Au substituting for Co in HfCo2Al5 [I4/mmm] (1 in 8) was studied in MACE-MPA-0 (machine-learned potential), where its substitution energy equals 0.78 eV. Within LDA, a (0001) film of RhPd (about 9 Å thick ({0001} on the underlying hexagonal axes), with Ni for the outermost Pd) is found to have a density of states within about 0.2 eV of the Fermi level of 2.126 states/eV per atom, a spin polarisation near the Fermi level of -28.32 % and a largest spin moment on one atom of 0.549 μB. Within HLE17, manganese incorporated on the vanadium sublattice (Mn$_\text{V}$) (12-fold site) in B$_{4}$Mo$_{3}$V$_{3}$ [C2] (1 in 9) (remark: doubtful) is found to have a density of states within about 0.4 eV of the Fermi level of 0.428 states/eV per atom, a spin polarisation near the Fermi level of 9.32 %, a net spin moment of the cell of 4.335 μB and a largest spin moment on one atom of 3.429 μB. A neutral bromine monovacancy (V$_\text{Br}$) in BrI$_{2}$NbO [C2/m] (30-atom cell) was studied in r²SCAN+rVV10, where its mean outward shift of the defect site's first shell of neighbours equals 0.488 Å and its largest shift of a host atom equals 0.505 Å. A neutral fluorine interstitial defect (F$_\text{i}$) in AlAs$_{7}$Ga$_{6}$ [C2] (56-atom cell, from the pure elements) was studied in LDA (remark: doubtful: it includes the strain energy of another functional's geometry), where its defect formation energy equals -2.73 eV. N substituting for O (next to 1 Zn) in Sr2ZnO3 [Immm] (1 in 15) was studied in r²SCAN+D4, where its net spin moment of the cell equals 1 μB and its largest spin moment on one atom equals 0.680 μB. Within PBEsol, AlB$_{6}$Ga$_{2}$Mn$_{6}$ [C2/m] is found to have a density of 6.897 g/cm³, a mean distance to the nearest neighbour of 1.997 Å, a lattice constant a of 6.317 Å, a lattice constant b of 11.13 Å, a lattice constant c of 4.022 Å and a β of the conventional cell of 107.2 °. Within BLYP, a PPdSr(11$\bar{2}$0) slab [P$\bar{6}$m2] (8.2 Å film) (remark: doubtful: it includes the strain energy of another functional's geometry) is found to have a surface energy of 0.81 J/m². LaBiFe2O6 [R32] was studied in SCAN, where its net moment equals 0.99 μB per atom. Within HSE06, silicon incorporated on the boron sublattice (Si$_\text{B}$) in B$_{2}$GeMnO$_{6}$ [R$\bar{3}$] (1 in 8) (remark: doubtful) is found to have a calculated widest gap near the Fermi level of 1.942 eV. Within HSE06, the (010) surface of Ge6SiC [Cm] (9.4 Å film) is found to have a calculated smallest direct gap of 0.571 eV. Pt4SeS3 [Pm-3m] was studied in r2SCAN, where its volume equals 16.4 Å³ per atom. Within r²SCAN+D3(BJ), a CaLa$_{2}$Zn(010) slab [Immm] (10.8 Å film) is found to have a work function of 2.79 eV. Within r2SCAN, cadmium incorporated on the sodium sublattice (Cd$_\text{Na}$) in Na$_{2}$O$_{13}$Ti$_{6}$ [C2/m] (1 in 4) is found to have a substitution energy of 3.03 eV. AlHf$_{3}$InTi$_{3}$ [Pmm2] was studied in PBEsol+DMFT, where its calculated band gap equals 0.00 eV. AuC$_{2}$Nb$_{4}$Si [P$\bar{6}$m2] was studied in LDA, where its density of states within about 0.4 eV of the Fermi level equals 0.503 states/eV per atom. Within SevenNet-l3i5 (machine-learned potential), CaNi$_{2}$Sb$_{2}$Zr [R3m] is found to have a shear modulus (Hill average) of 34.20 GPa, a Young's modulus (Hill average) of 90.57 GPa, an elastic constant C11 of 136.6 GPa, an elastic constant C12 of 67.06 GPa, an elastic constant C13 of 65.66 GPa and an elastic constant C33 of 107.6 GPa. Within PBEsol, an As$_{2}$Sr$_{3}$(100) slab [Immm] (6.8 Å film) is found to have a surface energy of 0.79 J/m². CoPt$_{3}$Se$_{6}$ [R$\bar{3}$] was studied in r2SCAN, where its bulk modulus equals 68 GPa. Fr2HCl [R-3m] was studied in r²SCAN+SOC (remark: doubtful: it includes the strain energy of another functional's geometry), where its energy of formation equals -1.18 eV per atom. Within r2SCAN, an AlCe$_{2}$Ru$_{2}$(010) slab [Cmce] (9.9 Å film) is found to have a work function of 2.40 eV. Within rev-vdW-DF2, the (0001) surface of NbRu3 [P63/mmc] (4.3 Å film) is found to have a work function of 4.99 eV. Within LDA, Ca2Pt3Cu [R-3m] is found to have a density of states within about 0.4 eV of the Fermi level of 0.504 states/eV per atom. Within r²SCAN+rVV10, a GeLa$_{6}$Te$_{5}$(010) slab [C2/m] (6.7 Å film) is found to have a density of states within about 0.2 eV of the Fermi level of 0.493 states/eV per atom. BrCsHgI$_{2}$ [P2$_{1}$/m] was studied in r²SCAN+SOC (remark: doubtful: it includes the strain energy of another functional's geometry), where its energy of formation equals -1.17 eV per atom. The (11-20) surface of Co3Pd2Ni3 [R3m] (3.8 Å film) was studied in r2SCAN (remark: doubtful), where its spin polarisation near the Fermi level equals -54.49 %. Vanadium incorporated on the tungsten sublattice in orthorhombic CW$_{2}$ (1 in 16) was studied in HSE06, where its substitution energy equals -1.22 eV. A (100) film of AgCu7 (about 7 Å thick, with Ti for the outermost Ag) was studied in PBEsol, where its mean distance to the nearest neighbour equals 2.482 Å, its height between the outermost atoms equals 5.564 Å and its distance from a replaced site to the nearest atom of the rest of the film equals 2.566 Å. A neutral O interstitial in MoAl2 [Cmcm] (36-atom cell) was studied in SCAN+rVV10, where its density of states within about 0.4 eV of the Fermi level equals 0.304 states/eV per atom. A sheet of In$_{2}$S$_{5}$Si$_{2}$Te was studied in HSE06, where its mean distance to the nearest neighbour equals 2.272 Å, its height between the outermost atoms equals 3.669 Å, its lattice constant a equals 6.415 Å, its lattice constant b equals 10.91 Å, its mean distance from Te to its nearest neighbour equals 2.482 Å and its mean distance from S to its nearest neighbour equals 2.135 Å. A (11-20) film of BeS$_{2}$Zn (about 7 Å thick ({110} on the underlying cubic axes)) was studied in HSE06, where its calculated smallest direct gap equals 4.558 eV. Titanium incorporated on the zirconium sublattice (Ti$_\text{Zr}$) in AuGe$_{2}$Zr$_{2}$ [P4/mbm] (1 in 12) was studied in r2SCAN, where its lattice constant a equals 6.852 Å, its lattice constant c equals 3.886 Å, its mean distance from the doped site to its 6 nearest neighbours equals 2.761 Å and its change in volume per atom equals -0.899 %.